With r2SCAN on r2SCAN+rVV10 geometries, we obtain for adsorbed atomic N on Ta(110) (clean surface) (adsorbed at a surface density of 0.81 × 10¹⁴ per cm²) a work function with the adsorbate present of 4.82 eV.